When the Ge-Ca pair (Ge(Y)–Ca(Y)) in cubic Y2O3 (charge +1, spin 1/2, on the Y site with 6 O at a mean 2.28 Å and the Y site with 6 O at a mean 2.28 Å, about C1 symmetry, nucleus: Y with 6 O at 2.24 to 2.36 Å, 4.95 Å from the atom with the most spin) is calculated with HSE06 (remark: the isotropic part lacks core polarization), the isotropic part of the ⁸⁹Y hyperfine tensor is -0.85 MHz and the A_dip(⁸⁹Y) (A∥ = A_iso + 2A_dip) is -0.57 MHz.